Relaxed structures from a DFT study of the etch step (*Si)SiCl3 → *SiCl + SiCl2(g) (SiCl2 leaving; once the site has reacted with 2 Cl2) on Si0.5Ge0.5(100)-(2×1), with one Cl on each dimer atom

They can include metastable forms, forms that only their symmetry keeps from distorting, and reference structures, such as a clean host or a free molecule. Many lattices were held, and may come from another functional. Learned potentials proposed many of the starting structures, and made any amorphous part.

A slab (10 Cl, 28 Ge, 16 H and 27 Si atoms), relaxed in r2SCAN+rVV10 with the first 32 atoms held:
81
Lattice="11.0667 0 0 0 11.0667 0 0 0 27.5" pbc="T T F"
H 3.6 0.84 6.01
H 9.13 0.84 6.01
H 4.7 1.92 6.01
H 10.25 1.96 6.03
H 0.81 3.58 6.04
H 6.37 3.6 6.01
H 1.93 4.69 6.02
H 7.49 4.72 6.04
H 9.12 6.34 6.04
H 3.59 6.37 6
H 4.72 7.49 6.03
H 10.25 7.49 6.04
H 0.82 9.11 6.04
H 6.35 9.12 6.04
H 1.93 10.23 6.01
H 7.46 10.23 6.01
Ge 2.77 0 6.95
Ge 8.3 0 6.95
Si 0 2.77 6.95
Ge 5.53 2.77 6.95
Ge 2.77 5.53 6.95
Si 8.3 5.53 6.95
Si 0 8.3 6.95
Si 5.53 8.3 6.95
Si 1.38 1.38 8.34
Ge 6.92 1.38 8.34
Si 4.15 4.15 8.34
Ge 9.68 4.15 8.34
Si 1.38 6.92 8.34
Si 6.92 6.92 8.34
Ge 4.15 9.68 8.34
Ge 9.68 9.68 8.34
Si 2.729 2.803 9.643
Ge 5.542 5.532 9.722
Si 0.022 5.58 9.719
Si 8.27 8.286 9.698
Si 5.542 11.042 9.698
Ge 0.007 0.024 9.755
Ge 8.339 2.721 9.788
Ge 2.736 8.277 9.762
Ge 4.131 1.395 10.97
Si 1.382 4.165 11.038
Si 6.954 4.157 11.057
Ge 9.682 6.989 11.123
Ge 6.862 9.615 11.127
Si 1.369 9.693 11.109
Si 9.718 1.349 11.217
Ge 4.165 6.919 11.222
Si 2.796 11.036 12.337
Si 0.076 2.8 12.426
Ge 5.539 2.782 12.371
Si 8.282 5.519 12.392
Ge 2.732 5.471 12.576
Ge 11.026 8.496 12.632
Ge 8.275 10.988 12.571
Si 5.541 8.268 12.678
Si 1.603 1.488 13.632
Ge 9.71 4.162 13.793
Si 4.103 9.79 13.848
Ge 6.821 1.358 13.884
Si 6.908 6.704 13.903
Ge 1.285 6.904 13.929
Ge 4.259 4.126 13.958
Si 9.346 9.561 14.179
Cl 0.397 0.483 14.952
Si 5.014 0.447 15.148
Ge 3.333 2.226 15.092
Ge 7.875 3.193 15.058
Si 6.128 4.905 15.188
Si 10.591 5.894 15.168
Ge 8.743 7.478 15.183
Ge 2.696 8.39 15.22
Cl 8.905 10.63 15.937
Cl 4.231 7.32 16.315
Cl 1.505 9.187 16.842
Cl 2.543 2.593 17.07
Cl 8.523 2.729 17.072
Cl 0.059 5.381 17.064
Cl 5.438 10.971 17.069
Cl 5.842 4.898 17.218
Cl 8.153 7.686 17.259
